According to HSE06 ΔSCF on r²SCAN+rVV10 geometries, a Cl atom (bonded to Ge of the surface) of reacted SiH2Cl2 (split into ClH2Si (on Ge) and Cl (on Ge)) on unpassivated germanium (100) in the p(2×2) tilted-dimer structure (coverage 0.78 per nm²) (remark: its lab check passed, but had no case like this; other products may be lower) has a Cl 2p3/2 BE (vs. E_vac of the adsorbate-free surface, one-point calibration to experiment) of 203.07 eV.

According to rev-vdW-DF2//r²SCAN+rVV10, the etch step *RuF3 + *F → RuF4(g) (the Ru is an adatom, and takes F from the terrace) on Ru(0001) with 4.0 F per nm² on its terrace (1.01 nm² cell) (remark: not checked against measurements; a higher saddle may lie on the way; a structure isn't fully relaxed; its electronic state is in doubt) has a reaction barrier of 0.64 eV and a transition-state energy relative to the adsorbed products of 0.10 eV.

According to r2SCAN, H interstitial near the amorphous HfO2/amorphous In3GaZn2O8 interface (6.3 Å into the amorphous In3GaZn2O8 from interface 1, bonded to 1 O at charge +1, bonded to 2 In at charge -1) (remark: one site in one model; shallow levels aren't counted) has a lowest-formation-energy charge state across the whole amorphous In3GaZn2O8 band gap of 1 e.

At the r2SCAN level, Bi on Hf's site in HfO2 (space group P42/nmc) shows a d_min(Bi–O), q = +1 of 2.08 Å and a Bi dopant offset from the lattice site at q = +1 of 0.00 Å.

At the ωB97X-D3(BJ) level, gaseous Mo(SiH2ClO)Cl5 shows an electric dipole moment of 1.60 D.

According to LDA, 1L-SnTe in the SnS-type phase (at +2% biaxial strain, relaxed from a polar start) (remark: not checked against measurements) has a VBM relative to the vacuum level above of -4.379 eV and a CB edge position vs. top vacuum level of -3.715 eV.

According to LAK on r²SCAN geometries, an In atom (neighbours O at 2.03, 2.10, 2.11 and 2.17 Å; nearest metal Zn at 2.95 Å; 2.18 Å from the defect) at an O vacancy (charge +1; the missing O was bonded to 3 In; nearest metals In at 2.2 Å, In at 2.3 Å, In at 3.0 Å, Zn at 3.2 Å and In at 3.7 Å) in reduced-density amorphous InGaZnO4 (ρ = 4.75 g cm⁻³) (remark: not checked against measurements; a learned potential made the glass; the isotropic part lacks core polarization; this form is never the stable one in HSE06) has a ¹¹⁵In Fermi contact hyperfine coupling of 1472 MHz, a principal ¹¹⁵In hyperfine coupling constant of least magnitude of 1435 MHz, a principal ¹¹⁵In hyperfine coupling constant of intermediate magnitude of 1436 MHz and a ¹¹⁵In hyperfine interaction along the principal axis of strongest coupling of 1544 MHz.

According to r²SCAN+rVV10, a single Mo atom adsorbed on TiN(111) with a complete F overlayer at the bulk-continuation N sites (unreacted with the surface) (remark: this method missed its lab check; rests on an intact structure that is metastable against reacting with the surface; an idealized termination) has a binding energy relative to the free atom (positive = bound) of 0.20 eV.

At the CCSD(T)//PBE0-D3(BJ) level, the gas-phase reaction SnMe4 + NH3 → SnMe3(NH2) + CH4 (remark: not checked against measurements; the barrier from the reactants' complex may be much higher) shows an enthalpy of activation at 298 K (one step, relative to separated reactants) of 177.3 kJ/mol.

According to HISS, vacant O site in amorphous In–Ga–Zn oxide (In:Ga:Zn = 1:3:2) (168-atom sample no. 3, Fermi level at the conduction band minimum, against ½O2) (remark: a learned potential made the glass; not checked against measurements) has a ΔEf(min) + ΔEm(long-range) for charge state +2 of 5.23 eV.

At the rev-vdW-DF2//r²SCAN+rVV10 level, the reaction OH* + BuCCH → C6H9* + H2O (BuCCH = 1-hexyne) on methylated amorphous SiO2 (a model of SiOCH), with 2.8 Si-CH3 and 1.4 OH per nm² (1.45 nm² cell) (remark: r2SCAN+rVV10 missed its lab check on barriers; one patch of a glass that a learned potential made; the slab may have a lower form) shows an ETS − EIS, with the adsorbed state as initial state (IS) of 2.30 eV and a saddle-point energy relative to the isolated reactants of 1.57 eV.

At the harmonic transition-state theory on r²SCAN+rVV10//rev-vdW-DF2 level, the reaction chain-C6* → 2 CCC* on Si-terminated tetragonal WSi2(112) (chain-C6: a chain of bare carbon atoms) (remark: the same calculation in rev-vdW-DF2 missed its lab check on barriers; the surface itself rearranges) shows a common logarithm of the rate constant of the back reaction in s⁻¹ per site, at 300 °C and unit coverages of -8.0.

At the ωB97M-V//ωB97X-D3(BJ) level, gaseous MoF2Cl3⁺ (cation of: trichlorodifluoromolybdenum) shows a spin multiplicity of the ground state of 1.

At the r²SCAN on r²SCAN+rVV10 geometries level, an m-ZrO2 (111) slab in vacuum (P21/c, 8 cation layers) (in-plane lattice relaxed, with areas as cut, bare) (remark: not checked against measurements) shows a surface energy γ (mean of both faces) of 1.31 J m-2, a total energy relative to the bulk m-phase (P21/c) of 253.2 meV per cation and an abs. face-to-face vacuum-level offset of 0.00 eV.

At the B2GP-PLYP-D3(BJ)//ωB97X-D3(BJ) level, the gas-phase dissociation GeMe(NH2) → GeMe + NH2 (remark: not checked against measurements) shows a D_0 of 3.77 eV.

According to PBEsol on rescaled r²SCAN geometries, a freestanding (100) thin film (t = 3 nm) of cubic Mo (space group Im-3m, cubic) (19 atomic layers, 300 K, current along [011]) (remark: not checked against measurements) has a width-normalized ballistic conductance of 30.5 G₀/nm, a ballistic conductance normalised to cross-sectional area of 0.795 ×10¹⁵ S/m², a bulk-normalized ballistic conductance per area of 0.644 and a σ/σ_bulk in the constant relaxation time approximation with τ = τ_bulk of 0.404.

According to B3LYP-D4/C-PCM with 12 explicit outer waters, [Ta(HPO4)(OH)3(H2O)2] dissolved in water (octahedral, singlet, ligand bound by 1 phosphoryl O, protonated at phosphoryl O; ligand, in any protonation state: phosphate) has an average Ta–O(phosphoryl) bond length of 2.003 Å, a mean Ta–O(hydroxo) distance of 1.902 Å, a mean tantalum–oxygen distance for inner-sphere water ligands of 2.221 Å, a no. of H-bonds donated to outer H₂O of 6 and a nHB accepted from outer-shell waters of 6.

According to rev-vdW-DF2, an adatom of Sn on free-standing monolayer 2H-MoSe2 (remark: not checked against measurements) has a binding energy of the free neutral atom to the sheet (positive if bound) of 1.12 eV.

According to ωB97M-V/SMD//B3LYP-D4, HF2⁻-induced Si–C bond scission in Si(CH3)2(OH)–CH3 (low-k OSG cluster model) in aqueous solution (3 further explicit waters, etchant at 1 mol/L, direct path with no adduct) (remark: this method missed its lab check; the change with temperature is unreliable; B3LYP-D4 and ωB97M-V disagree, so the saddle may be misplaced) has a maximum Gibbs energy rise from the reactants or any minimum to a later transition state at 80 °C of 169.0 kJ/mol and a log10 of the pseudo-first-order Eyring rate constant per bond in s⁻¹ at 80 °C and 1 mol/L etchant of -12.1.

According to PBE0-D3(BJ), the gas-phase reaction Ti(iBu)(NMe2)3 → TiH(NMe2)3 + Me2C=CH2 has a magnitude of the imaginary vibrational frequency at the first-order saddle point of 139 cm-1, a C-H distance of the breaking bond at the TS of 1.987 Å, a Ti-C distance of the breaking bond at the TS of 2.460 Å and a TS Ti-H bond distance (bond being made) of 1.729 Å.

According to harmonic transition-state theory on optB88-vdW//rev-vdW-DF2, the surface step CH2* + O* → CH* + OH* on the (0001) face of cobalt (remark: the same calculation in rev-vdW-DF2 missed its lab check on barriers) has a log10 of the forward rate constant in site⁻¹ s⁻¹ at 200 °C and unit coverages of 1.9, a log10 of the forward rate constant in site⁻¹ s⁻¹ at 300 °C and unit coverages of 3.8, a log10 of the forward rate constant in site⁻¹ s⁻¹ at 400 °C and unit coverages of 5.2 and a common logarithm of the rate constant of the back reaction in s⁻¹ per site, at 300 °C and unit coverages of 3.4.

At the PBE0-D3(BJ)//ωB97X-D3(BJ) level, the reaction Cr(PF3)3(g) + e⁻ → Cr(PF3)2⁺(g) + PF3⁻(g) + e⁻ (remark: not checked against measurements; a ground state's spin is unsure) shows a thermochemical reaction threshold ΔE(0 K) of 6.89 eV.

According to PBEsol, Zr substituting for Ni at the Σ5 (310)[001] symmetric tilt grain boundary in CsCl-type NiAl (one solute atom per 0.78 nm²) (remark: not checked against measurements) has a ΔE_seg for the lowest-energy segregation site, bulk NiAl substitutional reference (negative = attractive) of -2.46 eV.

According to transition-state theory on HSE06-D3(BJ)//r²SCAN+rVV10, the etch step HCl(g) → Cl (on 1 Ti) + H (on 1 O) (HCl splitting its H-Cl bond, starting over Ti and O) on hydroxylated anatase TiO2(001), with 4.7 terminal OH per nm² (1.28 nm² cell) (remark: not checked against measurements) has a log10 of the reaction rate per free site (s⁻¹) from the gas at 1 Torr and 25 °C of 4.8, a log10 of the reaction rate per free site (s⁻¹) from the gas at 1 Torr and 250 °C of 4.0, a log10 of the reaction rate per free site (s⁻¹) from the gas at 1 Torr and 600 °C of 3.7, a log10 of the rate constant (s⁻¹) from the adsorbed state at 25 °C of 9.3, a log10 of the rate constant (s⁻¹) from the adsorbed state at 250 °C of 10.5 and a log10 of the rate constant (s⁻¹) from the adsorbed state at 600 °C of 11.1.